Simulation summary

With GGA-PBEsol, we obtain for Ti substituting for V in Zr3VC4 in Pm-3m (1 in 4) a density of states within about 0.4 eV of the Fermi energy of 0.301 states/eV per atom.
Calculations on a Hf$_{\mathrm{Zr}}$ center in orthorhombic ZrTiSi$_{2}$ in Pmn2$_{1}$ (12.5% Hf substitution) with GGA-PBE yield a density of states within about 0.4 eV of the Fermi energy of 0.380 states/eV per atom.
Calculations on a Si$_{\mathrm{Ge}}$ center in hexagonal Ti$_{4}$AlGeC$_{2}$ in P-6m2 (1 in every 4 substituted) with LDA yield a density of states within about 0.4 eV of the Fermi energy of 0.387 states/eV per atom.
Calculations on a Sb$_{\mathrm{Ta}}$ center (site 2 of 3) in hexagonal TaVN$_{2}$ in P-6 (11.1% Sb substitution) with GGA-PBE yield a density of states within about 0.4 eV of the Fermi energy of 0.258 states/eV per atom.
Calculations on cubic Li$_{15}$Si$_{4}$ in I-43d with GGA-PBEsol (remark: doubtful) yield a density of states within about 0.4 eV of the Fermi energy of 0.248 states/eV per atom.
With rSCAN, we obtain for monoclinic SnGe$_{5}$Si$_{2}$ in Cm a density of states within about 0.4 eV of the Fermi energy of 0.021 states/eV per atom.
With r²SCAN+SOC, we obtain for a neutral Hf-on-Ti antisite in Hf2ZrTi2N5 in C2/m (30-atom cell) a density of states within about 0.4 eV of the Fermi energy of 0.364 states/eV per atom.
Calculations on dhcp aluminum with r²SCAN yield a density of states within about 0.4 eV of the Fermi energy of 0.377 states/eV per atom.
With GGA-PBE, we obtain for a neutral N vacancy in Zr3CN2 in P-3m1 (24-atom cell) a density of states within about 0.4 eV of the Fermi energy of 0.291 states/eV per atom.
Calculations on Li substituting for Ni (9-fold site) in YNiAl in P31m (1 in 9) with GGA-PBEsol yield a density of states within about 0.4 eV of the Fermi energy of 0.736 states/eV per atom.
With GGA-PBEsol, we obtain for orthorhombic AgMgZn in Cmcm a density of states within about 0.4 eV of the Fermi energy of 0.279 states/eV per atom and a maximum phonon frequency at Γ (simulation cell) of 359.1 1/cm.
With GGA-PBEsol, we obtain for a neutral v$_{\mathrm{N}}$ center in tetragonal Cu$_{2}$NF in P-4m2 (32-atom host supercell) a density of states within about 0.4 eV of the Fermi energy of 0.377 states/eV per atom.